First-principles data

Q: What does MACE-MPA-0 (machine-learned potential) give for LuAuP2 (P4/nmm)?
A: The heat of formation is -0.65 eV atom⁻¹.

Task: estimate the rVV10 result for C6H16O14 (P-1) (biaxially strained by -0.5% in the (001) plane).
Answer: electron band mass 0.67 m0

Q: What does r2SCAN give for MgSbTe2I (C2/m)?
A: The computed smallest valence-to-conduction band gap at the same k-point is 1.564 eV.

Q: What does r2SCAN give for Fr3K2AgSbP (R3m)?
A: The lattice parameter a is 6.220 Å, the c-axis lattice parameter is 28.63 Å, the calculated density is 5.233 g/cm^3 and the ⟨d_NN⟩ is 3.221 Å.